First-principles data

germanium diselenide (GeSe₂) (C222₁), at the lattice parameters of SiSe₂ / PBEsol / minimum optical phonon frequency ω_min at the Γ point (imaginary modes negative) -49.02 cm^-1
HfTaN (P3m1), at the lattice parameters of HfZrN / r2SCAN / minimum optical phonon frequency ω_min at the Γ point (imaginary modes negative) 82.14 cm^-1 / ab-plane electron-phonon resistivity at 300 K 43.37 μΩ cm / 300 K lattice-scattering resistivity along c 26.95 μΩ cm / λ 0.319 / electron MFP at 300 K 7.871 nm
Zr₄PdAg (Cmmm) / r2SCAN / minimum optical phonon frequency ω_min at the Γ point (imaginary modes negative) 23.57 cm^-1
cubic titanium disulfide, biaxial ε∥ = -2.25%, (110) plane / PBEsol (remark: doubtful) / minimum optical phonon frequency ω_min at the Γ point (imaginary modes negative) 89.26 cm^-1